Calculated properties

isolated slab with 5 metal-atom layers built from bulk P42/nmc Hf0.5Zr0.5O2 in the (101) orientation, indices based on a 3.6 × 3.6 × 5.2 Å unit cell, alternating Hf/Zr layers, 2 NH substituted for O per 45 Å² on each side | LDA on r²SCAN+rVV10 geometries (remark: not checked against measurements; sensitive to the arrangement of H) | magnitude of the difference between its faces' vacuum levels 0.03 eV